Computed values

r2SCAN gives AsRuSe (space group P2_1) a hole mass 14° off the a-axis of 0.61 mₑ, a hole effective mass along b of 1.6 mₑ and a hole effective mass mh* at 14° from the (001) normal of 4.5 mₑ.